DFT results

C5H5BrClN (Pca21) / r²SCAN+rVV10 / electrons per atom (filled shells, C 2p): 2.8 / band centre from the valence band top (filled shells, C 2p): -5.16 eV / electrons per atom (filled shells, H 1s): 0.6 / band centre from the valence band top (filled shells, H 1s): -6.12 eV / electrons per atom (filled shells, N 2p): 3.5 / band centre from the valence band top (filled shells, N 2p): -6.78 eV
LiBaTiF6 (C2/c) / r²SCAN+U / volume: 15 Å³ per atom